formula & symmetry & system & theory & remark & result \\
\hline
tetragonal calcium iridium indium germanide (Ca$_2$Ir$_4$InGe$_3$) & P$\bar{4}$m2, #115 & - & AM05 & doubtful: it includes the strain energy of another functional's geometry & ΔH$_f$ -0.52 eV/atom \\
rhombohedral Ti-Ni compound Ti$_3$Ni$_4$ & R$\bar{3}$, #148 & at 12 GPa & MS0 & - & DOS within ~0.4 eV of E$_F$ 0.701 states/eV per atom \\
tetragonal Zn-Pb compound Zn$_8$Pb & I4/mmm, #139 & - & SevenNet-l3i5 (machine-learned potential) & without LO-TO splitting & highest-frequency Γ mode without LO–TO splitting 148 cm-1 \\
BaIrRh2In4 & R-3m & +4.5% biaxial strain in the (11-20) plane & r2SCAN & - & DOS within ~0.2 eV of E$_F$ 0.554 states/eV per atom; strain energy per atom 33.07 meV per atom; average in-plane stress (tensile positive) 4.621 GPa \\
monoclinic ordered Mg$_{0.5}$Hg$_{0.5}$Te & C2/c, #15 & - & r2SCAN & - & cell volume per atom 33.1 A^3/atom \\
orthorhombic tungsten silicide (WSi$_2$) & Pnma, #62 & +1.6% biaxial strain in the (001) plane & r²SCAN+rVV10 & - & DOS within ~0.4 eV of E$_F$ 0.091 states/eV per atom \\
triclinic manganese zinc fluoride (MnZnF$_4$) & P$\bar{1}$, #2 & - & r2SCAN & not the ground state; doubtful & harmonic mean of the directional hole effective masses 3.957 m₀ \\
hexagonal Ni-Ag-Cu-In compound Ni$_2$AgCu$_2$In & P$\bar{6}$m2, #187 & - & AM05 & - & DOS within ~0.2 eV of E$_F$ 0.533 states/eV per atom \\
rhombohedral Ni$_3$Tl$_2$SeS & R3m, #160 & on the lattice of Pd3Tl2SeS & PBEsol & - & average nearest-neighbor distance 2.384 Å; average of the 2 shortest interatomic distances from the Ni site 2.223 Å \\
tetragonal Ir-Ga-Al compound IrGa$_4$Al & I4/mcm, #140 & - & PET-MAD-S 1.6 (machine-learned potential) & - & shear modulus (VRH average) 56.27 GPa; E$_{Hill}$ 142.5 GPa; elastic constant C$_{11}$ 190.1 GPa; elastic constant C$_{12}$ 37.45 GPa; elastic constant C$_{13}$ 53.37 GPa; elastic constant C$_{33}$ 259.3 GPa \\
orthorhombic gallium vanadium selenide (GaVSe$_4$) & Pnc2, #30 & - & PET-OMAD-S (machine-learned potential) & without LO-TO splitting & highest-frequency Γ mode without LO–TO splitting 275 cm-1 \\
orthorhombic magnesium copper titanium telluride (MgCu$_2$TiTe$_4$) & Fmm2, #42 & - & r2SCAN & - & a-axis lattice constant 8.708 Å; b lattice parameter 8.712 Å; unit cell dimension c 12.12 Å; calculated density 5.127 g cm⁻³; average nearest-neighbor distance 2.625 Å \\
orthorhombic GaB$_2$As$_3$ & Imm2, #44 & on the lattice of GaB2P3 & optB88-vdW & - & calculated electronic band gap 0.46 eV \\
trigonal WV$_3$S$_4$Se$_2$Te$_2$ & P3m1, #156 & - & r²SCAN+D3(BJ) & - & net spin moment 0.26 μB per atom \\
orthorhombic Fe-Cu-Pt-Ni compound Fe$_3$CuPtNi$_7$ & Pmmm, #47 & - & PBEsol & - & bulk modulus 222 GPa \\
tetragonal Ge$_2$W & I4/mmm, #139 & - & PBEsol & - & cell volume per atom 14.9 A^3/atom \\
MgCd2Hg2Te5 & Imm2 & - & PBEsol & doubtful: the gap is so narrow that the bands may be inverted & harmonic mean of the directional hole effective masses 0.085 m₀ \\
tetragonal Ca-Mg-Co-Ga compound CaMgCoGa$_2$ & P4/mmm, #123 & - & PET-OMat-S (machine-learned potential) & without LO-TO splitting & highest-frequency Γ mode without LO–TO splitting 405 cm-1 \\
tetragonal zirconium gallium silicide (Zr$_4$GaSi) & I422, #97 & at 6 GPa & r²SCAN+SOC & - & cell volume per atom 19.0 A^3/atom \\
monoclinic Cd$_4$Cu$_2$S$_5$O & C2/m, #12 & at 5 GPa & v2-sregTM & - & DOS within ~0.4 eV of E$_F$ 0.194 states/eV per atom \\
tetragonal CsNaVF$_2$Br$_4$ & I$\bar{4}$m2, #119 & - & HSE06 & doubtful & m$_e$* 8.06 m₀ \\
monoclinic Cd$_3$Sn$_3$Se$_5$Te & C2/m, #12 & - & r2SCAN & - & calculated density 6.502 g cm⁻³; average nearest-neighbor distance 2.897 Å; a-axis lattice constant 13.27 Å; b lattice parameter 5.901 Å; unit cell dimension c 8.385 Å; conventional unit-cell parameter β 108.9 deg \\
Hf2RuNiBi2 & I-42d & - & r2SCAN & - & harmonic mean of the directional hole effective masses 0.331 m₀; shear modulus (VRH average) 61.90 GPa; E$_{Hill}$ 160.5 GPa; elastic constant C$_{11}$ 223.8 GPa; elastic constant C$_{12}$ 85.07 GPa \\
monoclinic iridium silver sulfide (IrAgS$_4$) & P2/m, #10 & - & PET-MAD-S 1.6 (machine-learned potential) & - & cell volume per atom 19.1 A^3/atom \\